NiSe2 (nickel selenide) in P-3m1, freestanding sheet, 3L | HISS (remark: doubtful: this k-mesh is coarse for a metal) | WF 5.22 eV
Ga3Bi in P63/mmc, (10-10) surface, 5.7 Å film | PBEsol+D3(BJ) | WF 4.29 eV
Zr2TaSiC4(11-20) surface in P3m1, thickness t = 5.1 Å | DFT-r2SCAN | WF 3.48 eV
Ir3Zn in I4/mmm, (100) surface, 9.6 Å film | DFT-r2SCAN | WF 5.35 eV
Y4ZnAl intermetallic in P4/mmm, (101)-oriented surface, thickness t = 10.1 Å | DFT-r2SCAN | WF 2.94 eV
arsenopyrite-type FeAsTe(110) surface, thickness t = 8.2 Å | EV93 | WF 4.26 eV
CsRhSe2 (cesium rhodium selenide) in P-3m1, (11-20)-oriented surface, thickness t = 5.8 Å | vdW-DF2 | WF 3.55 eV
WPd8 intermetallic in I4/mmm, (110)-oriented surface, thickness t = 5.8 Å | DFT-r2SCAN | WF 4.78 eV
ScNiSi3 (scandium nickel silicide) in Cmmm, (100)-oriented surface, thickness t = 5.7 Å | DFT-HSE06 | WF 4.67 eV
Zr2O in P-3m1, (11-20) surface, 6.5 Å film | DFT-r2SCAN | WF 2.91 eV
WSTe, Bi dopant on a Te site in a sheet, 1 in every 12 substituted | DFT-PBEsol (remark: doubtful) | WF 4.80 eV
ZrV2Te6 (zirconium vanadium telluride), Bi dopant on a Te site (next to 2 V and 1 Zr) in a sheet, 1 in every 18 substituted | r2SCAN+D3(BJ)-ATM (remark: doubtful) | WF 5.09 eV
CoPTe in P21/c, (110) surface, 12.2 Å film | OFR2 | WF 4.49 eV
Fe2Te (iron telluride) in P-3m1, freestanding sheet, thickness 1 layer | DFT (LDA) (remark: doubtful) | WF 4.35 eV
PtTe5, (100) film, about 10 Å thick | DFT-r2SCAN | WF 4.80 eV
FeRh4Si2 (iron rhodium silicide) in R-3m, (10-11)-oriented surface, thickness t = 6.9 Å | DFT-HSE06 | WF 4.37 eV
IrNiSn4 in P4/mmm, (101) surface, 14.5 Å film | BEEF-vdW | WF 4.44 eV
L12 Pt3In in Pm-3m, (111) surface, 11.5 Å film | DFT-PBEsol | WF 4.97 eV
PtAg3 in C2/m, (010) surface, 5.7 Å film | DFT-HSE06 (remark: doubtful) | WF 4.34 eV
ZnP2 (zinc phosphide) in Pna2_1, (010)-oriented surface, thickness t = 10.2 Å | DFT-r2SCAN | WF 4.80 eV
MnP-type PdSi in Pnma, (110) surface, 4.4 Å film | DFT-HSE06 | WF 4.85 eV
Y3Ni2AuIn3 intermetallic in P-62m, (10-10)-oriented surface, thickness t = 13.0 Å | AM05 | WF 2.91 eV
NpAs2 (neptunium arsenide) in P4/nmm, (100)-oriented surface, thickness t = 5.9 Å | DFT-r2SCAN | WF 4.08 eV
NbRu3 intermetallic in I4/mmm, (100)-oriented surface, thickness t = 7.7 Å | DFT-r2SCAN | WF 4.37 eV
RhAu4, (101) film, about 10 Å thick ({531} on the underlying cubic axes), with Ag for the outermost Au | DFT-PBEsol | WF 4.85 eV
Hf5Rh4Zn intermetallic in P4/mmm, (110)-oriented surface, thickness t = 9.3 Å | DFT-PBEsol | WF 4.11 eV
Ti4BiN2S(11-20) surface in P-6m2, thickness t = 8.0 Å | DFT-HSE06 | WF 3.80 eV
CoPdNi2 intermetallic in P3m1, (11-20)-oriented surface, thickness t = 5.1 Å | DFT-HSE06 (remark: doubtful: the run may have ended in a false, metastable or unconverged electronic or spin state) | WF 4.31 eV
SrHfIr2Al intermetallic in I-4m2, (100)-oriented surface, thickness t = 17.0 Å | optB88-vdW | WF 3.19 eV
Ti3W4 intermetallic in R-3m, (0001)-oriented surface, thickness t = 19.0 Å | DFT-r2SCAN | WF 4.50 eV
LaGa3 intermetallic in C2/m, (100)-oriented surface, thickness t = 10.9 Å | DFT-r2SCAN | WF 3.74 eV
Y3Se2S2 in C2/m, (001) surface, 20.4 Å film | DFT-PBEsol | WF 4.03 eV